| Compound | System | Functional | Remark | ΔE_sw (switching barrier) [meV per formula unit] |
|---|---|---|---|---|
| ZrO₂ (Pca2₁) doped with Ti at 6.25% of the cation sublattice | (111) film, +3% biaxial strain, Zr₃₀Ti₂O₆₄ SQS cell, homogeneous polarization switching with polar and spacer layers interchanged | HSE06 on r2SCAN+rVV10 geometries | not checked against measurements; the polar phase is strongly distorted; may be too low, as this method's own top may lie elsewhere; another path to the same state is lower | 4.4 |